Calculated properties

| formula | symmetry | case | experimental value | method | result |
|---|---|---|---|---|---|
| HfPbB | P-3m1 | (0001) surface | - | r²SCAN | γ$_{surf}$ 0.14 J/m2 |
| Tl$_3$AsSe$_3$ | R3m, No. 160 | - | band gap = 1.3 eV | HSE | calculated smallest direct gap 1.02 eV; calculated energy gap including spin-orbit interaction 0.92 eV |
| Na7Cu2Ag2TlAs4 | P1 | - | - | r2SCAN+rVV10 | net magnetization 0.00 μB/atom |
| Rb$_3$VO$_4$ | Pnma, No. 62 | - | - | r²SCAN | formation energy -2.35 eV atom⁻¹ |
| RhAsSe | R3, No. 146 | - | - | r2SCAN+rVV10 | volume per atom 17.6 Å³/atom |
| G-phase Sc$_6$Co$_{16}$Si$_7$ | - | - | - | r²SCAN | bulk modulus K 161 GPa |
| Cu$_2$TaNiTe$_4$ | Fmm2, No. 42 | - | - | r2SCAN+rVV10 | volumetric mass density 7.18 g cm⁻³; energy above the convex hull of competing phases 144 meV/atom; cohesive energy (E$_{coh}$) 4.11 eV atom⁻¹; density of states at the Fermi level 0.16 per eV per atom |
| KGaTe$_2$ | C2/c, No. 15 | - | - | r2SCAN+rVV10 | volume per atom 35.0 Å³/atom |
| NiZn$_{20}$Si$_{19}$P$_{40}$ | P1, No. 1 | - | - | r²SCAN | volumetric mass density 3.45 g cm⁻³; energy above the convex hull of competing phases 32 meV/atom; cohesive energy (E$_{coh}$) 3.60 eV atom⁻¹; density of states at the Fermi level 0.09 per eV per atom |
| NiPd2Te2 | P321 | - | - | r²SCAN | formation energy -0.30 eV atom⁻¹ |
| ordered Sc$_{0.25}$Al$_{0.75}$N | Cm, No. 8 | (31-3) face | - | r²SCAN | γ$_{surf}$ 1.93 J/m2 |
| Os$_2$ZrSi | Fm-3m, No. 225 | - | - | a fit to the RPA's screening (on r2SCAN's bands) | inverse screening length 1.54 Å⁻¹ |